4H-SiC [P6_3mc], magnesium-silicon pair (Mg_Si–Si_C), 4H polytype, charge state +3, point group Cs by r²SCAN -> average Si–C bond length over 3 bonds to the defect Si 1.844 angstrom, net μ_spin 1 μ_B